formula  system  method  remark  ferroelectric switching energy barrier [meV per formula unit]  end-point energy difference of the switching path (final minus initial) at fixed dopant arrangement [meV per formula unit]  half the switched polarization along c [μC/cm2]
polar orthorhombic (Pca21) HfO2 with Yb on 6.25% of the cation sites and compensating vacancies on 1.56% of the O sites  stress-free, one quasi-random Hf30Yb2O63 cell, uniform polarization reversal through the tetragonal structure  LDA  not checked against measurements; the tetragonal structure is distorted  60.4  11.7  52.2